First-principles data

Lu₂Ru₃Si₅ (P4/mnc); r2SCAN; lutetium 5d occupation number per atom: 2.4; occupied Lu 5d band centre relative to EF: -3.23 eV; lutetium 4f occupation number per atom: 14; occupied Lu 4f band centre relative to EF: -4.90 eV; ruthenium 4d occupation number per atom: 7.5; occupied Ru 4d band centre relative to EF: -3.03 eV
Ti₄TaBi (P1̄); r2SCAN; bismuth 6p occupation number per atom: 3.8; occupied Bi 6p band centre relative to EF: -3.83 eV
Ba₈Pd₃As (R3̄m); r2SCAN+rVV10; arsenic 4p occupation number per atom: 5.0; occupied As 4p band centre relative to EF: -1.98 eV
Rb₆OI₂Cl₂ (C2/m); r2SCAN+rVV10; chlorine 3p occupation number per atom: 5.8; barycentre of the filled part of the Cl 3p band referenced to the valence band edge Ev: -3.52 eV
In2HfI4Br2 (C2/m); r2SCAN+rVV10; bromine 4p occupation number per atom: 5.3; barycentre of the filled part of the Br 4p band referenced to the valence band edge Ev: -2.27 eV
Mn7(HPO4)4(PO4)2 (P-1); r2SCAN+U; manganese 3d occupation number per atom: 5.2; barycentre of the filled part of the Mn 3d band referenced to the valence band edge Ev: -2.44 eV; hydrogen 1s occupation number per atom: 0.4; barycentre of the filled part of the H 1s band referenced to the valence band edge Ev: -9.26 eV; phosphorus 3p occupation number per atom: 1.1; barycentre of the filled part of the P 3p band referenced to the valence band edge Ev: -6.68 eV
Y₃Zr₇Ir₄ (C2/m); r2SCAN; yttrium 4d occupation number per atom: 1.9; occupied Y 4d band centre relative to EF: -1.89 eV; zirconium 4d occupation number per atom: 3.1; occupied Zr 4d band centre relative to EF: -1.98 eV; iridium 5d occupation number per atom: 8.0; occupied Ir 5d band centre relative to EF: -3.09 eV
FrTlPb (Cm); r2SCAN; thallium 6s occupation number per atom: 1.7; occupied Tl 6s band centre relative to EF: -5.90 eV; thallium 6p occupation number per atom: 1.7; occupied Tl 6p band centre relative to EF: -2.40 eV; lead 6s occupation number per atom: 1.7; occupied Pb 6s band centre relative to EF: -8.17 eV
Ba₃Zn₄Al₄ (I4̄3m); r2SCAN; barium 5p occupation number per atom: 6.0; occupied Ba 5p band centre relative to EF: -13.68 eV; zinc 3d occupation number per atom: 10; occupied Zn 3d band centre relative to EF: -7.31 eV; aluminum 3p occupation number per atom: 3.1; occupied Al 3p band centre relative to EF: -2.21 eV
Cu2ZnSiSe2S2 (C2); r2SCAN; copper 3d occupation number per atom: 9.8; barycentre of the filled part of the Cu 3d band referenced to the valence band edge Ev: -1.88 eV; zinc 3d occupation number per atom: 10; barycentre of the filled part of the Zn 3d band referenced to the valence band edge Ev: -7.52 eV; silicon 3p occupation number per atom: 2.2; selenium 4p occupation number per atom: 4.8
Sr₃Au₄Al₂ (C2/m); r2SCAN; gold 5d occupation number per atom: 9.8; occupied Au 5d band centre relative to EF: -4.87 eV; aluminum 3p occupation number per atom: 2.7; occupied Al 3p band centre relative to EF: -2.66 eV
Ba₂ScGaTe₅ (Cmc2₁); r2SCAN+rVV10; gallium 4p occupation number per atom: 1.9; tellurium 5s occupation number per atom: 1.8; barycentre of the filled part of the Te 5s band referenced to the valence band edge Ev: -10.36 eV; tellurium 5p occupation number per atom: 4.9; barycentre of the filled part of the Te 5p band referenced to the valence band edge Ev: -1.86 eV
Mn₂NbTe₃ (P2₁/m); r2SCAN+rVV10; manganese 3d occupation number per atom: 5.6; barycentre of the filled part of the Mn 3d band referenced to the valence band edge Ev: -3.34 eV; niobium 4d occupation number per atom: 4.3; barycentre of the filled part of the Nb 4d band referenced to the valence band edge Ev: -2.47 eV; tellurium 5s occupation number per atom: 1.8; barycentre of the filled part of the Te 5s band referenced to the valence band edge Ev: -11.76 eV
MgIn₆Ga₂ (Immm); r2SCAN; gallium 4p occupation number per atom: 1.9; occupied Ga 4p band centre relative to EF: -3.47 eV
Sr₄Nb₃MoO₁₂ (Im3̄m); r2SCAN+U; niobium 4d occupation number per atom: 2.9; occupied Nb 4d band centre relative to EF: -6.12 eV; molybdenum 4d occupation number per atom: 4.1; occupied Mo 4d band centre relative to EF: -4.60 eV; oxygen 2p occupation number per atom: 5.0; occupied O 2p band centre relative to EF: -5.85 eV
Li₂MgGeS₄ (Pmn2₁); r2SCAN; germanium 4s occupation number per atom: 1.2; barycentre of the filled part of the Ge 4s band referenced to the valence band edge Ev: -9.48 eV; germanium 4p occupation number per atom: 2.2; sulfur 3p occupation number per atom: 5.0; barycentre of the filled part of the S 3p band referenced to the valence band edge Ev: -1.60 eV